Simulation summary

crystal  case  method  remark  EB(C 1s) (adsorbate-free surface E_vac = 0, calibrated to one experimental line) [eV]
aminated monoclinic HfO2(001), with 3.8 bridging NH2 and 3.8 bridging OH per nm²  C atom (bonded to 3 H and C; C-C 1.48 Å) of intact adsorbed acetylacetone (enol), coverage 0.95 per nm²  r2SCAN ΔSCF on r2SCAN+rVV10 geometries  its lab check passed, but had no case like this; the surface is metastable, as it has a lower form; at best metastable, as a reacted form is lower  291.03